According to DFT (PBEsol), Ga12Mg (Im-3) has a cell length a of 7.744 angstrom.

According to r2SCAN meta-GGA, In3YLa2Se6 (C2/m) has a ΔH_f of -1.54 eV atom⁻¹.

At the r2SCAN meta-GGA level, the NiFe2As(100) surface (I-4) (film thickness 9.1 Å) shows a theoretical energy band gap of 0.00 eV.

At the BEEF-vdW level, neutral interstitial N in Fe4TaSc (F-43m) (24-atom host supercell, chemical potentials taken from the elemental phases) (remark: doubtful: it includes the strain energy of another functional's geometry) shows a defect formation enthalpy ΔH_f of 0.00 eV.

At the EAM (force field) level, AlAg6 (R-3) shows a lowest zone-center optical phonon frequency (negative if imaginary) of 88.44 cm-1.

At the PBEsol+SOC level, a Co atom occupying a Bi lattice site in Bi2SrO6 (P-31m) (1 of 6 replaced) shows a net μ_spin per cell of 1.998 μ_B, a largest atomic spin magnetic moment of 1.169 μ_B and a highest atom-resolved orbital moment m_L in absolute value of 0.028 μ_B.

At the r2SCAN meta-GGA level, the SnRhRuY(110) surface (F-43m) (film thickness 4.6 Å) shows an average distance from each atom to its closest neighbor of 2.724 angstrom, a slab thickness between the outermost nuclei of 2.872 angstrom and a separation of the closest pair of atoms of 2.712 angstrom.

According to HISS, Si3GeS4 (Cm) has a hole conductivity effective mass (directional harmonic mean) of 0.330 mₑ.

According to AM05, a Hf atom occupying a Ba lattice site in CuBa2O3 (Immm) (1 of 10 replaced) has an electronic density of states near the Fermi level (within about 0.4 eV) of 0.215 states/eV per atom.

At the r2SCAN meta-GGA level, a (110) slab of ZnAu2Hf (t ≈ 9 Å, outermost Hf atoms replaced with Sc) shows an electron work function of 4.14 eV.

At the r2SCAN meta-GGA level, the NiCaAsN(100) surface (P4/nmm) (film thickness 3.7 Å) shows an average distance from each atom to its closest neighbor of 2.026 angstrom, a slab thickness between the outermost nuclei of 2.190 angstrom and a separation of the closest pair of atoms of 1.797 angstrom.

According to r2SCAN meta-GGA, a neutral missing Co atom in Al3Co (Cmcm) (24-atom supercell) has a mean outward relaxation of the nearest neighbours around the defect of -0.019 angstrom and a maximum host-atom displacement Δr_max of 0.113 angstrom.

At the DFT-LDA level, V5WRu4 (P4/mmm) (remark: doubtful: it includes the strain energy of another functional's geometry) shows a ΔH_f of -0.21 eV atom⁻¹.

According to HSE03, Ga3NPSb (Imm2) has a theoretical energy band gap of 0.00 eV.

According to MACE-MPA-0 (machine-learned potential), the CeSF(001) surface (P4/nmm) (film thickness 13.8 Å) has a surface energy σ of 0.31 J m-2.

According to optB88-vdW, Nb substituting for Mg (site 2 of 2) in Mg2SiO4 (P-3m1) (1 in 12) has a theoretical widest band gap in the vicinity of the Fermi level of 3.828 eV and a theoretical energy gap between occupied and unoccupied states of 0.622 eV. In the lab, undoped Mg2SiO4 (forsterite, Pnma) shows a band gap of 8.4 eV (single crystal).

At the MS0 level, a neutral missing Mo atom (next to 6 S) in a sheet of Mo3S5Te (27-atom supercell) (remark: doubtful: the moment doesn't fit the electron count, so bands are partly filled on this k-mesh) shows a net μ_spin per cell of 2.5 μ_B and a largest atomic spin magnetic moment of 0.203 μ_B.

At the DFT (PBEsol) level, PdNi5 (P-6m2) shows an isotropic aggregate V_S of 2.805 km s⁻¹ and a Debye temperature Θ_D from the average sound velocity of 418.3 K.

At the r2SCANh level, a Ge atom occupying a B lattice site in Li2B2S5 (Cmcm) (1 of 8 replaced) shows a theoretical widest band gap in the vicinity of the Fermi level of 1.437 eV, a theoretical energy gap between occupied and unoccupied states of 1.437 eV, a net μ_spin per cell of 1 μ_B and a largest atomic spin magnetic moment of 0.259 μ_B.

According to SG4, Y2Se3 (Fddd) (remark: doubtful: it includes the strain energy of another functional's geometry) has a ΔH_f of -1.86 eV atom⁻¹.

At the HSE03+SOC level, the Pt2Ti(010) surface (Immm) (film thickness 9.4 Å) (remark: doubtful: it includes the strain energy of another functional's geometry) shows a surface energy σ of 2.74 J m-2.

According to DFT (PBEsol), NbPt8 (I4/mmm) has an electronic density of states near the Fermi level (within about 0.4 eV) of 0.802 states/eV per atom.

At the B1WC level, RuKTeO6 (P312) (remark: not the ground state) shows a theoretical widest band gap in the vicinity of the Fermi level of 1.464 eV, a theoretical energy gap between occupied and unoccupied states of 1.464 eV and a largest atomic spin magnetic moment of 2.009 μ_B.

According to HSE06 hybrid DFT, a (0001) film of Cu2Sn3 (about 8 Å thick) (remark: doubtful: this k-mesh is coarse for a metal) has an electron work function of 4.03 eV.